Computed values

## CoNiGeSi [P21/m, #11]
PET-OMat-S (machine-learned potential) results
volume: 12.8 Å³/atom

## ZrTi5N6 [C2/m, #12]
MACE-MPA-0 (machine-learned potential) results
bulk modulus: 250 GPa

## CuAu-type CuInSe2, O_i (q = 0), 32-atom cell, from the pure elements
LDA results
remark: doubtful: it includes the strain energy of another functional's geometry
formation energy: -0.69 eV

## willemite-II Si3N4, H_i (q = 0), 28-atom cell
PBEsol results
computed widest gap near the Fermi level: 3.919 eV
computed gap between filled and empty levels: 0.000 eV
measured: undoped Si3N4 (amorphous): band gap 5.0 eV (approximate value)

## InSbSeTe2 [R3m, #160]
PBE+D3(BJ) results
lowest optical phonon at the zone centre (negative if imaginary): 46.18 cm⁻¹

## W2Mo3 [C2/m, #12]
r2SCAN results
computed band gap: 0.00 eV

## ScCoSn [Fmmm, #69]
revPBE results
remark: doubtful: it includes the strain energy of another functional's geometry
formation energy: -0.20 eV/atom

## CrTaO4 [Pmn21], (100) surface, 6.1 Å film
WC results
electron affinity: 4.69 eV

## Sr2ZrTiO6 [Fm-3m, #225]
PBEsol results
formation energy: -3.31 eV/atom

## PdPt2SeS5, sheet
PBEsol results
mean distance to the nearest neighbour: 2.384 Å
height between the outermost atoms: 2.574 Å
lattice constant a: 6.146 Å
lattice constant b: 10.65 Å
mean distance from Pt to its 6 nearest neighbours: 2.394 Å
mean distance from Pd to its 6 nearest neighbours: 2.392 Å

## (11-20) GaAlO3 surface [R-3, #148], 7.3 Å film
HSE06@PBE results
ionization potential: 8.39 eV

## GeSi5N8 [Pm, #6], V_N (q = 0) (site 3 of 8), 28-atom cell
SCAN results
remark: doubtful
computed widest gap near the Fermi level: 1.019 eV

## In4Ga2As3Sb3 [C2, #5]
PET-MAD-S 1.6 (machine-learned potential) results
transverse speed of sound in a polycrystal: 2.167 km/s
elastic Debye temperature: 232.7 K

## (110) zinc-blende AlN surface, 9.3 Å film
HSE06@PBE results
electron affinity: 2.76 eV
measured: AlN (wurtzite, P63mc): electron affinity 1.9 eV (298 K)

## SnO2, P_O in a sheet, 12.5% P
r2SCAN results
height between the outermost atoms: 2.822 Å
change in area per atom: 2.661 %

## C15 HfNi2 [Fd-3m, #227]
PBEsol results
density of states within about 0.4 eV of the Fermi level: 0.745 states/eV per atom